| Crystal | Space group | Functional | Remark | Result |
|---|---|---|---|---|
| Sr8Pd | Fm-3m | r2SCAN+rVV10 | - | largest atomic moment 0.06 μB; magnetisation 0.03 T; size of the spin polarisation at Fermi level 4 % |
| tetragonal gadolinium lutetium protactinium oxide (Gd3LuPa4O16) | No. 115 | r2SCAN | the magnetic order is undecided | largest atomic moment 6.88 μB; magnetisation 0.26 T; lead of parallel spins over the best other order -1 meV per magnetic atom |